Calculated properties

An O atom (bonded to 2 In, 1 Ga and 1 Zn; 3.23 Å from the defect) at an O vacancy holding two H (charge 0; as two H on metals; the missing O was bonded to 1 Ga and 2 Zn; nearest metals Zn at 1.5 Å, Zn at 2.7 Å, Zn at 2.8 Å, Zn at 3.5 Å and Ga at 3.5 Å) in amorphous InGaZnO4 (a-InGaZnO4) was studied in HSE06 on r2SCAN geometries (remark: such values missed their lab check; a learned potential made the glass; the structure isn't a minimum in HSE06; includes a lasting rearrangement of the glass), where its nuclear quadrupole coupling constant C_Q of ¹⁷O equals -1.67 MHz.